First-principles data

Within r2SCAN, Sn solute at the (10-12)[1-210] symmetrical tilt grain boundary in hcp Ru (substituting for Ru 3.4 Å from the boundary plane, one solute atom per 0.69 nm²) (remark: this method missed its lab check) is found to have a segregation energy from a substitutional site in bulk Ru (negative if bound) of -0.18 eV.